According to RPBE//rev-vdW-DF2, the elementary step SiH₄* → SiH₃* + H* on the Si-terminated (110) surface of Mo₃Si at a preadsorbed Si coverage of 17.7 nm⁻² (supercell area of 1.35 nm²) (remark: the saddle has no imaginary mode on a rigid slab; the search may have missed a lower arrangement of the layer; the reactant is unbound in this method, so this means little) has an activation barrier relative to the adsorbed reactant of 0.87 eV. According to harmonic transition-state theory on RPBE//rev-vdW-DF2, the reaction Al(CH3CH(CH2)CH3)(Me-amd)* → Al(CH3CH(CH2)CH3)* + Me-amd* on Al/Cu-terminated θ-CuAl2(101) (Me-amd: N,N'-dimethylacetamidinate) (remark: DFT didn't follow the whole path) has a decadic logarithm of the forward rate coefficient in s⁻¹ at 200 °C of 3.7, a decadic logarithm of the forward rate coefficient in s⁻¹ at 300 °C of 5.1, a decadic logarithm of the forward rate coefficient in s⁻¹ at 400 °C of 6.1 and a log10 of the reverse rate constant in s⁻¹ at 300 °C, per site at unit coverages of 6.2. At the ωB97X-V level, the transition state for the gas-phase silylation reaction MoOF₄ + SiHCl₃ → MoO(SiCl₃)F₃ + HF (on the S = 0 spin surface) shows a magnitude of ν_imag of 1240 cm⁻¹, a Mo–H distance for the extra bond between the two reactants of 1.98 Å, a MBO(Mo–H) for the additional bond between reactants 1 and 2 of 0.20 and a Hirshfeld partial charge summed over the first reactant's atoms of -0.05 e. At the r2SCAN+rVV10 level, the band of the bend of NH bonded to two Si (the higher in wavenumber of 2 such; one mode per cell) at the reacting site after the step Ru(chd)(CO)3 → Ru(chd)(CO)2* + CO (chd = 1,3-cyclohexadiene) on β-Si3N4(0001) with 6.0 NH2 and 6.0 NH per nm² (1.5 nm² cell) (remark: not checked against measurements; the product may have lower forms) shows an infrared intensity I_⊥ (per cell, field perpendicular to the surface plane) of 7.6 km/mol. At the harmonic transition-state theory on RPBE//rev-vdW-DF2 level, HCOOH(a) → HCOO(a) + H(a) on Ru(0001) precovered with 2.9 trimethylenemethane/nm² (1.02 nm² cell, tmm: trimethylenemethane) (remark: the barrier may be too high, as the path starts above the reactants' lowest state; any barrier to entering the layer is left out) shows a log10(reaction probability per collision from the gas) at 300 °C, site blocking by the layer ignored of -14.4. According to G0W0@r2SCAN + r2SCAN relaxation energies, As on the O site in Pb₂ZrTiO₆ in R3m, rhombohedral (at the 9b position, nearest neighbors 1 Zr, 1 Ti and 1 Pb, mean distance 2.19 Å) (remark: an unsure finite-size correction; the host's gap is unsure; not converged with the cell's size; not checked against measurements) has an E(+7/+5) - E_VBM of 1.06 eV. At the PBE0-D3(BJ)//ωB97X-D3(BJ) level, the pre-reaction complex of the gas-phase protolysis Ta(CH₃)₃Cl₂ + CH₃CH₂OH → Ta(CH₃CH₂O)(CH₃)₂Cl₂ + CH₄ (in the singlet electronic state) (remark: not checked against measurements) shows a ΔH_298 with respect to the isolated reactants of -27.9 kJ mol⁻¹. At the r2SCAN+rVV10 level, Zr-substitutional Fe in freestanding ML 1T-ZrS₂ (remark: such values missed their lab check) shows an E(+2/+1) - E_VBM of -0.36 eV, an E_CBM - E(+2/+1) of 1.90 eV, an absolute (+2/+1) transition level (vacuum level = 0) of -7.16 eV, an E(-1/-2) - E_VBM of 1.72 eV, an E_CBM - E(-1/-2) of -0.19 eV and an absolute (-1/-2) transition level (vacuum level = 0) of -5.08 eV. At the r2SCAN on HSE06 geometries level, the B-Ga pair (B_Ga–Gaᵢ) in GaN (charge 0, spin 1/2, about Cs symmetry, nucleus: N with 4 Ga at 1.92 to 1.96 Å, 3.92 Å from the atom with the most spin, mean of 2 alike) (remark: in a test radical the isotropic part was over 25% off the all-electron value) shows an a_iso(¹⁴N) of 12.0 MHz and a nitrogen-14 anisotropic hyperfine parameter (A∥ − a)/2 of 1.85 MHz. At the ωB97M-V/SMD//B3LYP-D4 with 12 explicit outer waters level, the aqueous equilibrium [Sn(C6H4O2)(H2O)2] ⇌ [Sn(C6H4O2)(OH)]⁻ + H2O + H⁺ (ligand, in any protonation state: catecholate) (remark: this method missed its lab check; the method's mean absolute error on like measurements is 1.6 log units) shows a pKa value at 25 °C of 6.7 and a standard Gibbs free energy of reaction at 25 °C of 38.0 kJ mol⁻¹. According to HISS, a regular Ga-O bond near the interface of Al2SiO5 on GaN(0001) (0.1 Å into the amorphous Al2SiO5 from interface 1, the Ga face, (0001), of GaN against Al2SiO5, total charge 0, reaction: Ga-O + H2 → Ga-H + H-O) (remark: one path at one site in one model; the products have a lower arrangement; not checked against measurements) has a back-reaction barrier, E_b,rev of 0.37 eV and a reaction energy of 0.84 eV. At the DFT-PBEsol level, the band of the N-N stretch of NH bonded to Hf and N (mixed with the symmetric N-C stretch of CH3 bonded to N; rock of CH3 bonded to N; one mode per cell) at the reacting site after the step O-HfCl3* + Me2NNH2 → O-HfCl2(NHNMe2)* + HCl (earlier: HfCl4 binds at O-H and loses Cl as HCl) on hydroxylated α-cristobalite SiO₂(101) (single silanols, 4.9 OH/nm²) (1.6 nm² surface cell) (remark: the product may have lower forms) shows a mean bond distance of the stretching bonds of 1.411 Å.